the reaction 2 MoOF4(g) + 3/2 CH3OH(g) → Mo(s) + MoO2F2(g) + 3/2 CO(g) + 6 HF(g) by ωB97M-V with measured sublimation enthalpies (remark: this method missed its lab check) -> reaction enthalpy at 298 K 1.82 eV
the reaction RuF5(g) + 5/2 SiH(CH3)3(g) → Ru(s) + 5/2 SiF(CH3)3(g) + 5/2 HF(g) by ωB97M-V with measured sublimation enthalpies (remark: this method missed its lab check) -> reaction enthalpy at 298 K -9.50 eV
reaction Rh(acac)3(g) + 9/2 N2H4(g) → Rh(s) + 9 HCN(g) + 6 CO(g) + 15 H2(g), acac: acetylacetonate by ωB97M(2) with measured sublimation enthalpies (remark: the same calculation in ωB97M-V missed its lab check) -> reaction enthalpy at 298 K 12.84 eV